DFT results

| formula | space group | case | method | remark | result |
|---|---|---|---|---|---|
| Li₈Mg₄Hg₃ZnP₈ | P4̄ | - | r²SCAN | - | density 4.11 g/cm³; cohesive energy 2.71 eV/atom |
| V₆IrSi | Pm3̄ | double counting: fixed, kelvin: 600 | r2SCAN+DMFT at 600 K with a fixed double counting, paramagnetic | - | paramagnet's gap by DMFT 0.0 eV; mass enhancement by DMFT 1.20; electronic heat capacity coefficient γ by DMFT, per formula unit 22.8 mJ/(mol K²); paramagnet's largest lasting local moment along one axis by DMFT 0.15 μB; largest instantaneous local moment along one axis by DMFT 1.82 μB |
| MgSi₁₁C₁₁ (0001) surface | P3m1 | - | GGA-PBEsol | may be polar | surface energy 1.84 J/m² |
| CaMg₃O₄ | Pm3̄m | - | r²SCAN | without LO-TO splitting | highest zone-center phonon frequency 594 cm⁻¹ |